Simulation summary

Compound	Symmetry	Method	Remark	Result
monoclinic Cs₂Hg₂NiBr₈	C2/m, no. 12	r2SCAN+U+rVV10	-	calculated smallest valence-to-conduction band separation at the same k-point 2.12 eV; calculated Eg^SOC 2.10 eV
NaHgBr3	P-1	r2SCAN+rVV10	-	mercury electric field gradient (Vzz) -31.5 ×10²¹ V/m²; (Vxx − Vyy)/Vzz at the Hg site 0.49
VCrMn3	Cmcm	r2SCAN with spin–orbit coupling	-	MCA constant 0.11 MJ/m³; magnetocrystalline anisotropy (MCA) 0.0094 meV per magnetic atom
monoclinic LiV₂Br₈	C2/m, no. 12	HSE06	-	calculated energy gap 0.2 eV
tetragonal aluminum phosphate	I-4, no. 82	r2SCAN	signs depend on the cell's orientation	electrooptic constant r41 -0.50 pm/V; electrooptic constant r63 -0.41 pm/V; electrooptic constant r13 -0.24 pm/V; electrooptic constant r51 -0.05 pm/V
BaSrAuZn	Amm2	r2SCAN	-	gold electric field gradient (Vzz) -16.4 ×10²¹ V/m²; (Vxx − Vyy)/Vzz at the Au site 0.30; size of the Au NMR quadrupolar coupling CQ 217 MHz; maximum gold nuclear quadrupole resonance (NQR) frequency 110 MHz
trigonal LiHgRhF₆	P-31c, no. 163	r2SCAN	-	mercury electric field gradient (Vzz) -4.93 ×10²¹ V/m²; (Vxx − Vyy)/Vzz at the Hg site 0.00
tetragonal Nb₂VFe	P4/mmm, no. 123	r2SCAN	-	mean atomic spin moment of vanadium including its induced spin density 0.72 μ_B; mean atomic spin moment of iron including its induced spin density 1.61 μ_B